{"compound": "Ni(111) on B-terminated MgB2(0001)", "method": "r²SCAN+rVV10", "interfacial spacing d [Å]": 1.64}
{"compound": "Sb(0001) on BaSO4(001)", "method": "r²SCAN+rVV10", "interfacial spacing d [Å]": 2.53}
{"compound": "Nb(110) on Li2O(111)", "method": "r²SCAN+rVV10", "interfacial spacing d [Å]": 2.52}
{"compound": "Pd(111) on LaAlO3(10−14)", "method": "r²SCAN+rVV10", "interfacial spacing d [Å]": 1.90}
{"compound": "Au(111) on La2SiO5(100) (X1 oxyorthosilicate structure)", "method": "r²SCAN+rVV10", "interfacial spacing d [Å]": 2.61}
{"compound": "Mg(0001) on MgF2(101) (rutile structure)", "method": "r²SCAN+rVV10", "interfacial spacing d [Å]": 2.09}
{"compound": "Cu(111) on LiNbO3(11−20)", "method": "r²SCAN+rVV10", "interfacial spacing d [Å]": 1.79}
{"compound": "CuAu(101) on VC(110) (rock salt structure)", "method": "r²SCAN+rVV10", "interfacial spacing d [Å]": 1.99}
{"compound": "TiN(001) on 4H-structured SiC(10−10)", "method": "r²SCAN+rVV10", "interfacial spacing d [Å]": 1.81}
{"compound": "TiAl(101) on Ni2B(101)", "method": "r²SCAN+rVV10", "interfacial spacing d [Å]": 1.76}
{"compound": "Ag(111) on LiYF4(112)", "method": "r²SCAN+rVV10", "interfacial spacing d [Å]": 2.43}
{"compound": "NiAl(110) on Ta3N5(011)", "method": "r²SCAN+rVV10", "interfacial spacing d [Å]": 1.05}
{"compound": "Fe(110) on Li2SiO3(100)", "method": "r²SCAN+rVV10", "interfacial spacing d [Å]": 2.29}
{"compound": "Os(0001) on Ti-terminated PbTiO3(100)", "method": "r²SCAN+rVV10", "interfacial spacing d [Å]": 2.10}
{"compound": "TiAl(101) on Si2N2O(110) (sinoite structure)", "method": "r²SCAN+rVV10", "interfacial spacing d [Å]": 1.94}
{"compound": "Al3Sc(111) on Al2O3(01−12) (corundum structure)", "method": "r²SCAN+rVV10", "interfacial spacing d [Å]": 1.95}
{"compound": "CuPd(110) on GeO2(110) (rutile structure)", "method": "r²SCAN+rVV10", "interfacial spacing d [Å]": 1.81}
{"compound": "Rh(111) on Li3PO4(110)", "method": "r²SCAN+rVV10", "interfacial spacing d [Å]": 2.21}
{"compound": "Cr(110) on BeAl2O4(101)", "method": "r²SCAN+rVV10", "interfacial spacing d [Å]": 1.60}
{"compound": "Be(0001) on CaF2(111) (fluorite structure)", "method": "r²SCAN+rVV10", "interfacial spacing d [Å]": 2.14}
{"compound": "Rh(111) on MoB2(10−14)", "method": "r²SCAN+rVV10", "interfacial spacing d [Å]": 1.86}
{"compound": "Ru(0001) on LiGaO2(100)", "method": "r²SCAN+rVV10", "interfacial spacing d [Å]": 2.02}
{"compound": "Pd(001) on TiSi(001) (FeB structure)", "method": "r²SCAN+rVV10", "interfacial spacing d [Å]": 1.44}
{"compound": "Li(110) on Pb-terminated PbTiO3(100)", "method": "r²SCAN+rVV10", "interfacial spacing d [Å]": 2.41}
{"compound": "RuAl(110) on LaOBr(001)", "method": "r²SCAN+rVV10", "interfacial spacing d [Å]": 2.73}
{"compound": "Pb(111) on graphite-structured C(0001)", "method": "r²SCAN+rVV10", "interfacial spacing d [Å]": 3.58}
{"compound": "Ni(001) on HfSiO4(101) (zircon structure)", "method": "r²SCAN+rVV10", "interfacial spacing d [Å]": 1.99}
{"compound": "TiN(001) on BP(110)", "method": "r²SCAN+rVV10", "interfacial spacing d [Å]": 2.38}
{"compound": "W(110) on GaN(10−10)", "method": "r²SCAN+rVV10", "interfacial spacing d [Å]": 2.07}
{"compound": "CuAu(101) on β-silicon nitride-structured Si3N4(10−10)", "method": "r²SCAN+rVV10", "interfacial spacing d [Å]": 1.95}
{"compound": "K(110) on Ca-terminated CaZrO3(010)", "method": "r²SCAN+rVV10", "interfacial spacing d [Å]": 2.60}
{"compound": "Pb(111) on Ti-terminated PbTiO3(100)", "method": "r²SCAN+rVV10", "interfacial spacing d [Å]": 2.77}